DFT results

compound	space group	system	theory	remark	result
single gas-phase pair of neutral Ne and Sb atoms	-	energies in the center-of-mass system, collision at zero impact parameter, lowest state found	scalar-relativistic PBE0	not checked against measurements	classical turning point at 1 eV 2.307 Å; classical turning point at 3 eV 1.919 Å; classical turning point at 10 eV 1.509 Å; classical turning point at 30 eV 1.239 Å; classical turning point at 100 eV 0.977 Å; classical turning point at 300 eV 0.732 Å
P42/nmc-phase ZrO2 whose cation sites are 3.12% Ca and whose O sites are 1.56% vacant, the vacancies compensating the dopant	-	in-plane lattice fixed to the polar phase's (001) plane at 0% biaxial strain, most stable orientation of this phase, one Zr31CaO63 special quasirandom structure	r2SCAN+rVV10	not checked against measurements	tr(ε_∞)/3 5.01
am-InGaZnO4 with a surface OH concentration of 6.9 per nm²	-	N atom (in C6H17N2OZr; bonded to 2 C and Zr) of the adsorbed product of the step O-Zr(NEtMe)3* + H2O → O-Zr(NEtMe)2(OH)* + HNEtMe (earlier: Zr(NEtMe)4 binds at O-H and loses NEtMe as HNEtMe), adsorbate coverage of 0.86 per nm²	r2SCAN ΔSCF on r2SCAN+rVV10 geometries	its lab check passed, but had no case like this; one small patch, and a learned potential made the glass; the surface is metastable, as it has a lower form; the product may have lower forms	binding energy E_b of the nitrogen 1s level with respect to the vacuum level of the surface without adsorbates (calibrated to one measured line) 402.59 eV
triclinic ordered GeSe0.75S0.25	P-1, no. 2	S-site As (As(S)), ordered alloy, elemental reference states for all atomic chemical potentials	r2SCAN+rVV10 with HSE06 band edges	not checked against measurements	energy of defect formation with the Fermi level at the gap centre 0.95 eV; equilibrium charge state for a mid-gap Fermi level -1 e
metathesis reaction TiF4 + SiCl4 → TiClF3 + SiCl3F in the gas phase	-	-	ωB97M-V//ωB97X-D3(BJ)	not checked against measurements	Δ_rH(298 K) -22.2 kJ mol⁻¹; free enthalpy of reaction Δ_rG at 100 °C and 1 bar -30.7 kJ mol⁻¹; free enthalpy of reaction Δ_rG at 200 °C and 1 bar -32.9 kJ mol⁻¹; free enthalpy of reaction Δ_rG at 300 °C and 1 bar -35.2 kJ mol⁻¹; free enthalpy of reaction Δ_rG at 400 °C and 1 bar -37.4 kJ mol⁻¹
bare Au(111)	-	ordered monolayer of the phosphonic acid C18H39O3P (R-PO(OH)2 → RPO3H* + ½ H2, R = octadecyl), 4.58 molecules per nm², 1 per cell	r2SCAN+rVV10 on rev-vdW-DF2 geometries	not checked against measurements; without the herringbone reconstruction	SAM formation energy per molecule vs the unfunctionalized surface and gas-phase precursor (negative if exothermic) -2.09 eV; WF of the uncoated surface 5.25 eV
monoclinic Al3N4Y	Cm, no. 8	Al-site B (B(Al)), chemically ordered alloy, 2a site, 4 N neighbors, mean bond length 1.92 Å	DFT-r2SCAN	this charge state isn't settled	r_min(B–N), charge state q = +3 1.47 Å; B displacement from the ideal lattice site, charge state +3 0.33 Å; r_min(B–N), charge state q = +1 1.46 Å; B displacement from the ideal lattice site, charge state +1 0.74 Å
In-Ga-Zn oxide (amorphous, 2:1:1 metal atomic ratio)	-	In atom (neighbours O at 2.08, 2.12, 2.12, 2.18 and 2.26 Å; nearest metal In at 3.17 Å; 6.64 Å from the defect) at an O vacancy holding one H (charge 0; as H on metal; the missing O was bonded to 3 In and 1 Ga; nearest metals In at 1.8 Å, In at 2.4 Å, Ga at 2.5 Å, In at 3.5 Å and In at 3.6 Å)	HSE06 on r2SCAN geometries	not checked against measurements; a learned potential made the glass; this method's Ga and In couplings were 30 to 70% too small in two measured radicals; the isotropic part lacks core polarization; this form is never the stable one in HSE06	isotropic part of the ¹¹⁵In hyperfine tensor 101 MHz; ¹¹⁵In hyperfine coupling tensor principal component (smallest in magnitude) 98.0 MHz; intermediate-magnitude principal value of the ¹¹⁵In hyperfine tensor 98.0 MHz; principal value of A(¹¹⁵In) with the largest magnitude 106 MHz
diamond cubic Si	Fd-3m	Mn on Si's site, charge -1, spin 2, about Cs symmetry, nucleus: Si with 4 Si at 2.33 to 2.36 Å, 3.89 Å from the atom with the most spin, mean of 2 alike	r2SCAN on HSE06 geometries	may be spin-contaminated; the isotropic part lacks core polarization	²⁹Si isotropic hyperfine coupling constant -6.66 MHz; ²⁹Si anisotropic hyperfine parameter b (with A∥ = a + 2b) -0.62 MHz
gas-phase dissociative electron attachment e⁻ + InCl3(NCMe) → InCl2(NCMe) + Cl⁻	-	NCMe: acetonitrile	r2SCAN-D4//ωB97X-D3(BJ)	not checked against measurements	thermochemical reaction threshold ΔE(0 K) 0.34 eV
an adlayer of SiH on Si-terminated Mo3Si(110)	-	1.35 nm² cell	optB88-vdW//rev-vdW-DF2	not checked against measurements	E_form per adsorbate (mean, 14.0 nm⁻², reference states SiH4(g), H2(g)) -0.09 eV
tin substituted for niobium at the 180° domain wall on the (11-20) plane of LiNbO3 (space group R3c)	-	for the Y wall, with a charge--1 defect at (0.5, 0.5, 0.5) in rhombohedral coordinates of the non-polar parent and a wall defect density of 1 per 82 Å²	r2SCAN on r2SCAN+rVV10 geometries	not checked against measurements; uncorrected for its images' field, which can attract the wall	E_b to the domain wall (positive if attractive) 0.168 eV; absolute energy difference between the two domains 0.003 eV
wurtzite AlN with Gd on 25% of the cation sites	-	stress-free, one quasi-random Al36Gd12N48 cell, uniform polarization reversal through the layered hexagonal structure	DFT-PBEsol	-	spontaneous polarization P_s (half the switched charge along c) 113.0 μC cm⁻²
the gas-phase reaction Sn(iPrCp)2 → Sn(iPrCp) + iPrCp	-	-	a collision-limit estimate on PBE0-D3(BJ)	not checked against measurements	maximum possible log10 k∞ at 200 °C, k∞ in s⁻¹ -7.3; maximum possible log10 k∞ at 300 °C, k∞ in s⁻¹ -2.3; maximum possible log10 k∞ at 400 °C, k∞ in s⁻¹ 1.2
WCl6_ads on tungsten (110)	-	-	rev-vdW-DF2	this method missed its lab check; some starts fell apart, so it may be short-lived	chemisorption or physisorption energy (negative if bound) -3.15 eV; formation energy, ΔE_form, using solid W, HCl gas and H2 gas as references -4.42 eV
zinc-blende CdS	F-43m	interstitial Cr	DFT-r2SCAN	-	r_min(Cr–S), charge state q = +3 2.30 Å; r_min(Cr–S), charge state q = +2 2.39 Å